Calculated properties

r2SCAN+rVV10 run on Ba8Pd3Pt in R-3m finished: field gradient Vzz (Pt) = -3.13 ×10²¹ V/m², field gradient's asymmetry (Pt) = 0.00
r2SCAN with HSE06 band edges run on ZrO2 in Pca21, Sc on Zr's site, in the growth that favours it most (remark: further charges may be stable) finished: formation energy with Fermi level in mid gap = -0.18 eV
DFT (r2SCAN) run on Ba2PtAu in Amm2 finished: field gradient Vzz (Pt) = 11.6 ×10²¹ V/m², field gradient's asymmetry (Pt) = 0.36, field gradient Vzz (Au) = 16.1 ×10²¹ V/m², field gradient's asymmetry (Au) = 0.24, quadrupole coupling size (Au) = 213 MHz, highest NQR line (Au) = 108 MHz
DFT (r2SCAN) run on BaSrPd2Ga2 in P-3m1 finished: daylight through a 10 nm film = 45 %
r2SCAN with HSE06 band edges run on C-type La2O3, yttrium at the lanthanum position (YLa), Wyck. 8a, frac. coords. 0 0 0, most defect-favoring growth limit finished: formation energy with Fermi level at valence band top (charge +2) = -0.62 eV
r2SCAN with HSE06 band edges run on Ba4MgSi2N6 in Fddd, Mg on Ba's site, site 16g at 0.12 0.12 0.29, in the growth that favours it most (remark: further charges may be stable) finished: formation energy with Fermi level at valence band top (charge 0) = 1.15 eV
DFT (r2SCAN) run on LaIrIn2 in Cmcm finished: quadrupole coupling size (Ir) = 591 MHz, highest NQR line (Ir) = 299 MHz
r2SCAN+rVV10 run on Ba3PS in P2_1/m finished: energy above hull = 84 meV/atom, cohesive energy = 4.21 eV/atom, density = 3.88 g/cm³
r2SCAN+rVV10 and r2SCAN run on chalcopyrite LiInSe2 in I-42d finished: hole polaron mass = 1.0 m_e
r2SCAN with spin–orbit coupling run on Bi3AsS6 in P2_1/m (remark: The undoped crystal's own electrons and holes change the coefficient by 10 μV/K or more up to 10¹⁸ per cm³ at 600 K and up to 10²⁰ at 900 K, and the second set's often at heavier doping and lower temperature too. Those values, of which some even have their sign reversed, hang on the gap, and on giving electrons and holes the same relaxation time. r2SCAN usually makes a gap too narrow. HSE06 gives these bands a gap of 0.95 eV) finished: undoped carriers of each sign (300 K) = 3.6e+14 per cm³
DFT (r2SCAN) run on ordered BaIn0.8Ga0.2 in P4/mmm finished: field gradient Vzz (Ga) = 0.02 ×10²¹ V/m²
r2SCAN+rVV10 run on IrSeCl in P3m1 finished: field gradient Vzz (Ir) = -0.65 ×10²¹ V/m², field gradient's asymmetry (Ir) = 0.00, quadrupole coupling size (Ir) = 12.8 MHz, highest NQR line (Ir) = 6.40 MHz
r2SCAN+rVV10 run on Cs4IrH6 in R-3c, 193Ir Mössbauer parameters finished: quadrupole splitting (Ir) = -0.02 mm/s
DFT (r2SCAN) run on Nb4AuB2S in P-6m2 finished: field gradient Vzz (Au) = -37.9 ×10²¹ V/m², field gradient's asymmetry (Au) = 0.00, quadrupole coupling size (Au) = 501 MHz, highest NQR line (Au) = 251 MHz
LC-ωPBE run on spinel Fe2GeO4, DFT+U geometry obtained with the r2SCAN functional finished: theoretical least direct gap = 7.98 eV; vs lab value: optical gap 2.3 eV (spinel, single crystal, approximate, optical absorption edge)
r2SCAN with HSE06 band edges run on Sr6CaZr(BO3)6 in R-3, lanthanum at the calcium position (LaCa), at the chemical potential limit most favorable to the defect (remark: further charges may be stable) finished: formation energy with Fermi level in mid gap = -0.35 eV
r2SCAN with spin–orbit coupling run on Nb4FeSi3 in I4/mcm finished: orbital moments (spins along c, Fe) = 0.070 μB, orbital moments (spins along a, Fe) = 0.075 μB
DFT (r2SCAN) run on YFeCoGe2 in I-4m2 finished: plasma frequency = 1.51 eV, rms Fermi velocity = 2.31 ×10⁵ m/s, resistivity times mean free path = 55.0 ×10⁻¹⁶ Ω m², lowest plasma frequency = 1.34 eV, highest plasma frequency = 1.80 eV, resistivity times mean free path along best axis = 42.5 ×10⁻¹⁶ Ω m²
DFT (r2SCAN) run on TiPd6Au2 in Fmmm finished: quadrupole coupling size (Au) = 123 MHz, highest NQR line (Au) = 61.3 MHz
r2SCAN with spin–orbit coupling run on CrP2S6 in R3 finished: orbital moments (spins along c, Cr) = -0.019 μB, orbital moments (spins along [1 0.57 0], Cr) = -0.019 μB
DD-RSH-CAM run on BaCaMgSbP in Cmc2_1, calcium-site vacancy (VCa) finished: transition level above valence band (+2/0) = 0.28 eV, transition level below conduction band (+2/0) = 1.15 eV, transition level above valence band (0/-2) = 0.33 eV, transition level below conduction band (0/-2) = 1.10 eV
DFT (r2SCAN) run on melt-quenched amorphous 85.1GeO2–11.5Bi2O3–3.4Al2O3 (mol%) (remark: a learned potential made the glass) finished: static dielectric constant = 9.117
r2SCAN with HSE06 band edges run on spinel Sn3N4, native tin interstitial (Sn_i) (remark: further charges may be stable) finished: transition level above valence band (+1/0) = 1.63 eV
r2SCAN with spin–orbit coupling run on ScNbMn4 in R3m finished: orbital moments (spins along c, Sc) = -0.005 μB, orbital moments (spins along a, Sc) = -0.006 μB
r2SCAN with spin–orbit coupling run on MnGa2I2Cl6 in C2/m finished: orbital moments (spins along [−0.52 0 1], Mn) = 0.004 μB, orbital moments (spins along b, Mn) = 0.005 μB
DFT (r2SCAN) run on CdSiAsP in I2_12_12_1 finished: rms displacement at 298 K (As, a) = 0.088 Å, rms displacement at 298 K (As, b) = 0.089 Å, rms displacement at 298 K (As, c) = 0.093 Å, rms displacement at 298 K (P, a) = 0.088 Å, rms displacement at 298 K (P, b) = 0.087 Å, rms displacement at 298 K (P, c) = 0.094 Å
DFT (r2SCAN) run on Y4Zn2S in C2/m finished: quadrupole coupling size (S) = 1.47 MHz, highest NQR line (S) = 0.800 MHz
DFT (r2SCAN) run on Y3Mg3PtCuAu in P-6 finished: field gradient Vzz (Pt) = 25.7 ×10²¹ V/m², field gradient's asymmetry (Pt) = 0.00
DFT (r2SCAN) run on La3Ir2Si3 in Cmcm, 193Ir Mössbauer parameters finished: quadrupole splitting (Ir) = 2.97 mm/s, field gradient Vzz (Ir) = 19.3 ×10²¹ V/m², field gradient's asymmetry (Ir) = 0.05
DFT (r2SCAN) run on Gd2IrPb in P4/mmm, 193Ir Mössbauer spectrum finished: quadrupole splitting (Ir) = 0.75 mm/s, field gradient Vzz (Ir) = 4.88 ×10²¹ V/m², field gradient's asymmetry (Ir) = 0.00
r2SCAN with spin–orbit coupling run on Fe3CoAl4 in P4/mmm finished: magnetic anisotropy constant = -0.34 MJ/m³, magnetic anisotropy energy = -0.052 meV per magnetic atom
DFT (r2SCAN) run on La2Rh3AuGe4 in P-4m2 finished: field gradient Vzz (Au) = 5.98 ×10²¹ V/m², field gradient's asymmetry (Au) = 0.00